formula & space group & functional & remark & result \\
\hline
monoclinic Al2Se2Te & Cc & r²SCAN & - & bulk modulus 31 GPa \\
monoclinic Ca2NbNdO6 & Pc & HSE06, on r2SCAN's cells & 4f levels left out & HSE06 gap's slope with pressure 10.6 meV per GPa; HSE06 gap's slope with the logarithm of the volume -1.48 eV \\
tetragonal H6Hf2Li & I4/mmm & r²SCAN & - & magnetic moment 0.00 μB/atom \\
orthorhombic GeLa2Ni2 & Immm & r²SCAN & - & shear modulus 25 GPa; Young's modulus 68 GPa \\
rhombohedral Ba3La4O9 & R3 & r²SCAN & - & volume 19.8 Å³/atom \\
tetragonal BeCu2I4 & I-42m & the RPA on the volume (on r2SCAN's orbitals) & - & volume by the RPA 29.05 Å³ per atom \\
orthorhombic Mg2O5W & Cmcm & r²SCAN & - & volume 12.0 Å³/atom \\
tetragonal HfSnZn2(221) slab & P4/mmm & r²SCAN & - & surface energy 1.12 J/m2 \\
tetragonal Al2Ba2H11Na & I4/mmm & G0W0 with the Bethe-Salpeter equation (from r2SCAN) & - & calculated optical gap by G0W0 and the Bethe-Salpeter equation 4.36 eV; energy of the lowest direct exciton by G0W0 and the Bethe-Salpeter equation 4.36 eV; calculated binding energy of the exciton that the optical gap counts 0.47 eV \\
orthorhombic GaPY2 & Cmcm & r²SCAN & - & magnetic moment 0.00 μB/atom \\
Pt5AlP & P4/mmm & r²SCAN & - & magnetic moment 0.00 μB/atom \\
GdCoGa2 & Cmcm & r²SCAN & - & formation energy -0.47 eV/atom \\